{"compound": "defect chalcopyrite HgGa2Se4", "space_group": "I-4", "method": "BEEF-vdW", "formation energy per atom [eV/atom]": -0.47}